DFT results

At the r²SCAN level, AlBi₂S₄I (space group C2/m) (biaxially strained by +1% in the (001) plane) shows a median photon energy of the optical transitions of 4.261 eV, an energy difference ΔE with respect to the unstrained lattice of 1.255 meV atom⁻¹ and an average in-plane normal stress (+ tensile, − compressive) of 0.797 GPa.
According to LDA, C₁₄H₄Br₆N₄ (space group P1̄) (remark: doubtful) has a mh* (harmonic average over directions) of 2.081 m_e.